Computed values

Formula & Space group & Case & Method & Remark & Result \\
\hline
amorphous multicomponent oxide with In, Ga and Zn cations in a mole ratio of 4:1:1 & - & O atom (of a hydroxyl; neighbours In at 2.22 Å (which has 6 O), In at 2.28 Å (5 O), In at 2.30 Å (5 O); H at 1.007 Å; 1.01 Å from the defect) at interstitial H (charge +1; as a hydroxyl; nearest metals In at 2.7 Å, Ga at 2.7 Å, In at 2.7 Å, In at 2.8 Å and In at 2.9 Å) & LAK on r²SCAN geometries & such values missed their lab check; a learned potential made the glass & quadrupole coupling C_Q of ¹⁷O -4.42 MHz; field-gradient asymmetry η 0.66 \\
the reaction C2H5* → CH3CH* + H* on Si-terminated PtSi(011) (axes b < a < c) & - & - & RPBE//rev-vdW-DF2 & - & activation barrier from the adsorbed reactant 1.98 eV \\
AlN(10$\bar{1}$0) clean surface & - & reaction Hf(NMe2)4 → Hf(NMe2)3* + NMe2* (dissociative adsorption), 0.93 nm² cell & transition-state theory on RPBE//r²SCAN+rVV10 & r2SCAN+rVV10 missed its lab check on barriers; a barrierless path may exist; a higher saddle may lie on the way; a lower path may exist; crowded by its periodic images; the saddle covers only a later part of the step & log10 of the rate constant of crossing the barrier in s⁻¹ (from the start of the path, 100 °C) 11.5; log10 of the rate constant of crossing the barrier in s⁻¹ (from the start of the path, 200 °C) 11.8; log10 of the rate constant of crossing the barrier in s⁻¹ (from the start of the path, 300 °C) 12.0; log10 of the rate constant of crossing the barrier in s⁻¹ (from the start of the path, 400 °C) 12.2 \\
HF on Si(100)-(2×1) bearing a NH$_2$–H pair on every dimer in the same-side (non-alternating) arrangement along the row & - & coverage 0.85 per nm², intact & CCSD(T)-corrected RPA+rSE//r²SCAN+rVV10 & not checked against measurements & adsorption energy (negative if bound) -0.66 eV \\
monoclinic hafnium oxide & - & substitutional iridium impurity at the hafnium site, net spin 0 μB at charge +1 and 1 μB at charge 0 & HISS & the spin is unsure; a lower electronic state was found; the host also self-traps holes; such barriers missed their lab check, and real ones can be far lower & classical capture barrier from the configuration-coordinate curves (hole capture at charge 0) 0.08 eV; Marcus capture barrier (hole capture at charge 0) 0.02 eV \\
CI$_3$ + Br⁻ channel of DEA to gaseous CBrI$_3$ & - & - & B2GP-PLYP-D3(BJ)//ωB97X-D3(BJ) & not checked against measurements & thermochemical threshold energy at 0 K -1.03 eV \\
reaction RuO(tmm)* → Ru(tmm)* + O* on Ru(10-15) & - & tmm: trimethylenemethane & harmonic transition-state theory on optB88-vdW//rev-vdW-DF2 & the same calculation in rev-vdW-DF2 missed its lab check on barriers & log10 of the forward rate constant in s⁻¹ (200 °C) 5.8; log10 of the forward rate constant in s⁻¹ (300 °C) 7.0; log10 of the forward rate constant in s⁻¹ (400 °C) 7.9; log10 of the backward rate constant in s⁻¹ (300 °C, per site at unit coverages) 5.6 \\
polar Pca2_1 Hf$_{0.5}$Zr$_{0.5}$O$_2$(001) slab between the (110) faces of two molybdenum electrodes shorted together & - & 8 cation planes thick, ordered alloy, bcc Mo strained to fit the film, abrupt single-domain model, polarization counted from cubic fluorite, with 1/6 O added for each outermost cation at its top interface, polarized away from the top interface & r²SCAN+rVV10 & not checked against measurements & out-of-plane zero-field polarization of the structure in the film's middle (counted from cubic fluorite) 56.1 μC/cm²; electric displacement field in the film's middle 56.3 μC/cm²; out-of-plane strain in the film's middle (relative to the bulk at the same in-plane lattice) -0.1 %; mean out-of-plane polar cation-anion offset in the bulk 0.29 Å \\
Q³ α-cristobalite SiO$_2$(101) surface (4.9 SiOH nm⁻²) & - & band of the skeletal bend at CH bonded to two C and Ru (mixed with the antisymmetric Ru-C stretch of CH bonded to two C and Ru; one mode per cell) at the reacting site after the step O-H* + Ru(EtCp)(dmpd) → O-Ru(EtCp)* + Hdmpd (dmpd = 2,4-dimethylpentadienyl), 1.6 nm² cell & rev-vdW-DF2 & such values missed their lab check in r2SCAN+rVV10; the product may have lower forms & harmonic wavenumber 558 cm-1 \\
bilayer of α-In2Se3 (fourfold side up) on α-In2Se3 (fourfold side down) in AbBcA BcAaB stacking & - & sites lettered from the bottom, anions in capitals & LDA & not checked against measurements & interlayer spacing between the facing atomic planes 2.677 Å; interlayer shear mode of rigid layers 16.5 cm-1; interlayer breathing mode of rigid layers 22.7 cm-1 \\
a-InGaZnO$_4$ cooled at a rate of 3 × 10¹² K/s & - & O atom (neighbours Ga at 1.81 Å (which has 4 O), Ga at 1.89 Å (4 O), In at 2.15 Å (6 O)), defect-free, quenched sample 5 & LAK ΔSCF on r²SCAN geometries & not checked against measurements; a learned potential made the glass & core-level O 1s binding-energy shift (relative to its element's mean in the defect-free film) 0.42 eV \\
W at the coincidence interface of Mo(110) with Si-terminated 3C-SiC(111) & - & one solute atom per 0.84 nm², matched at 6:5 surface cells, rotated by 19.5°, SiC strained by 2.3% and 0.2% & PBEsol & not checked against measurements; an idealized interface, with no sites tried inside the SiC & segregation energy from a substitutional site in bulk Mo (negative if bound) (most stable site) 0.00 eV \\
the gas-phase dissociation SiMe3(vinyl) → SiMe2(vinyl) + CH3 & - & - & ωB97M-V//ωB97X-D3(BJ) & not checked against measurements & bond dissociation energy at 0 K 3.94 eV \\
melt-quenched Ta$_2$N interlayer about 10 Å thick between bcc Mo(110) electrodes & - & the lowest in energy of 3 small samples, listed from the bottom up, close-packed rows parallel & r²SCAN & a learned potential made the glass; the film has reacted with the leads & mean Bader charge of the interlayer's N atoms -1.71 e; mean Bader charge of the interlayer's Ta atoms 0.79 e \\
amorphous ternary oxide containing indium and gallium in a mole ratio of 3 to 1 & - & O atom (bonded to 4 In at 2.13 to 2.29 Å), defect-free, quenched sample 2 & HSE06 on r²SCAN geometries & such values missed their lab check; a learned potential made the glass & quadrupole coupling C_Q of ¹⁷O -2.68 MHz \\
4H-silicon carbide & #186 & substitutional cobalt impurity at the silicon site, on the hexagonal site of Si, net spin 3 μB at charge 0 and 4 μB at charge -1, in a metastable form at charge 0 & DD-r²SCAN & the spin is unsure; such values missed their lab check & emission width at 0 K (electron capture at charge 0) 0.36 eV; emission width at 0 K (hole capture at charge -1) 0.32 eV \\